First-principles data

[DFT-HSE06] YScZn2Ga2 (P-3m1) (remark: doubtful: it includes the strain energy of another functional's geometry): formation energy = -0.62 eV/atom
[DFT (LDA)] ordered Cd0.25Hg0.75S0.5Te0.5 (Amm2): formation energy = -0.25 eV/atom
[optB88-vdW] Ge3S2Se (Cmcm) (remark: doubtful: it includes the strain energy of another functional's geometry): formation energy = -0.35 eV/atom
[DFT-PBEsol] SrCaPt2Ga2 (P-3m1): formation energy = -0.81 eV/atom
[DFT-PBEsol] HfCuNi3Zn (R3m): formation energy = -0.36 eV/atom
[DFT-PBEsol] Ag2Al2Se2TeS (P1): formation energy = -0.54 eV/atom
[DFT (LDA)] ordered Ir3Si0.5Ge0.5 (I-42m) (remark: doubtful: it includes the strain energy of another functional's geometry): formation energy = -0.24 eV/atom
[DFT-HSE06] In2Al3Sb4As (R3m): formation energy = -0.28 eV/atom
[PET-OMat-S (machine-learned potential)] ordered Cs0.5Rb0.5Na0.25Li0.75S (Fmm2): formation energy = -1.15 eV/atom
[DFT-PBEsol] K2CdThS4 (P2/m): formation energy = -1.41 eV/atom
[SevenNet-l3i5 (machine-learned potential)] Mg2SnGeS6 (R3): formation energy = -0.67 eV/atom
[BEEF-vdW] InGa4PSb4 (I-4): formation energy = -0.17 eV/atom
[DFT (LDA)] LiIrTe2 (P-3m1): formation energy = -0.53 eV/atom
[DFT-PBEsol] TaPd (P4/nmm): formation energy = -0.38 eV/atom
[DFT-r2SCAN] ordered Sr0.5Ca0.5NiAgSi2 (C222): formation energy = -0.35 eV/atom
[OFR2] Mn7Al2 (P-3m1) (remark: doubtful: it includes the strain energy of another functional's geometry): formation energy = -0.15 eV/atom